Simulation summary

| crystal | space group | system | theory | remark | formation energy [eV/atom] |
|---|---|---|---|---|---|
| barium yttrium lithium telluride BaYLiTe$_{3}$ | P2$_{1}$/m | - | LDA | doubtful: it includes the strain energy of another functional's geometry | -1.48 |
| Zr-Ru-Zn compound Zr$_{3}$RuZn$_{2}$ | I4/mmm | I4/mmm site ordering, fraction of unlike pairs = 56% | MACE-MPA-0 (machine-learned potential) | - | -0.37 |
| rubidium mercury scandium telluride RbHg$_{2}$ScTe$_{4}$ | I222 | - | rSCAN | doubtful: it includes the strain energy of another functional's geometry | -0.75 |
| barium calcium hafnium oxide BaCaHf$_{2}$O$_{6}$ | Fm$\bar{3}$m | - | MS1 | - | -3.45 |
| NiMnO$_{2}$F$_{2}$ | Cmmm | - | HSE06 | not the ground state; doubtful: it includes the strain energy of another functional's geometry | -1.83 |
| nickel telluride Ni$_{3}$Te$_{4}$ | C2/m | - | PET-OMat-S (machine-learned potential) | - | -0.21 |
| Mo-Mn-Ir compound MoMnIr$_{6}$ | P$\bar{6}$m2 | - | r²SCAN+rVV10 | not the ground state; doubtful: it includes the strain energy of another functional's geometry | -0.28 |
| chromium platinum selenide CrPt$_{3}$Se$_{8}$ | C2/m | - | optB88-vdW | doubtful: it includes the strain energy of another functional's geometry | -0.34 |
| Pt-Ni-Ag-Al compound Pt$_{2}$NiAgAl$_{6}$ | P3m1 | - | optB88-vdW | doubtful: it includes the strain energy of another functional's geometry | -0.67 |
| K4LiCuAsSb | Cm | - | HSE06 | - | -0.49 |
| La2Sc3LuO9 | P3m1 | - | HSE06 | - | -3.51 |
| Nb2IrAl5 | C2/m | - | r2SCAN | - | -0.35 |
| hafnium molybdenum nitride HfMo$_{3}$N$_{2}$ | P4mm | - | RPA@r²SCAN | - | -0.69 |
| La-Ga-Al-Sn compound La$_{2}$GaAl$_{2}$Sn | P$\bar{6}$m2 | - | r2SCAN | - | -0.69 |
| InGaN2 | R-3m | - | SevenNet-0 (machine-learned potential) | - | 0.11 |
| lead zinc sulfide Pb$_{2}$ZnS$_{3}$ | I4/mmm | - | LDA | doubtful: it includes the strain energy of another functional's geometry | -0.52 |
| Sr2Rh2Co | Immm | - | PET-OMat-S (machine-learned potential) | - | -0.07 |
| Pb5CdSe3Te3 | P3m1 | - | HSE06 | - | -0.51 |
| C$_{7}$H$_{6}$N$_{2}$O$_{8}$ | C2 | - | r²SCAN+D3(BJ) | - | -0.50 |
| Fe-Pt-Zn compound Fe$_{2}$Pt$_{5}$Zn | I4/mmm | ferromagnetic | PBEsol | - | -0.28 |
| InAl5N5Sb | P3m1 | - | r²SCAN+rVV10 | - | -1.33 |
| cobalt platinum oxide CoPtO$_{3}$ | Cmmm | - | r2SCAN | - | -0.88 |
| BaGeS$_{2}$O$_{8}$ | R$\bar{3}$m | - | PBEsol | - | -1.84 |
| palladium antimonide Pd$_{2}$Sb | Cmc2$_{1}$ | - | HSE06 | - | -0.66 |